DFT results

amorphous SiO2 with 4.1 OH/nm², reaction O-H* + MoCl5 → O-MoCl4* + HCl at a full inhibitor layer of tris(dimethylamino)(methyl)silane (bound by SiMe(NMe2)3 + H* → SiC5H15N2* + C2H7N; 1.4 per nm²), 1.45 nm² cell by r2SCAN+rVV10 (remark: not checked against measurements; from a constrained structure, not a true saddle; one patch of a glass that a learned potential made; the adsorbed precursor is ionized, so this holds only at about one per cell; the slab has a lower form) → barrier height measured from the adsorbed state 0.70 eV